Simulation summary

With r²SCAN, we obtain for ZrVZn [Imma] a calculated E_gap of 0.00 eV.
Calculations on Nb substituting for W in a sheet of WTe2 (25% Nb) with PBEsol yield a workfunction of 4.72 eV.
Calculations on the (100) surface of CoAuGe2 [No. 31] (film 7.3 angstroms in thickness) with PBE yield a workfunction of 4.50 eV.
With MACE-MPA-0 (machine-learned potential), we obtain for the (100) surface of rutile TiO2 [P42/mnm] (13.9 Å film) an E_surf of 0.57 J/m^2. Measurements on TiO2 (rutile, P42/mnm) find a mean surface energy of 2.2 J/m² (calorimetry).